With rev-vdW-DF2, we obtain for the reaction Ru(C2H5)Cp(CO)2* + H* → RuCp(CO)2* + C2H6* on Ru(10-11) (remark: the barrier may be far too high, as the path may not begin at the reactant's lowest pose) a Ru-C distance in the transition state (breaking bond) of 2.26 Å, a C-H distance in the transition state (forming bond) of 1.76 Å, a magnitude of the transition state's imaginary frequency (rigid slab) of 399 cm-1, a net Bader charge on the adsorbate in the transition state of -1.03 e and a zero-point correction to the forward barrier of 0.06 eV.